[r2SCAN+rVV10] YSc2In2N5 (Imm2), (010) surface, 4.6 Å film: E_vac − E_VBM = 4.05 eV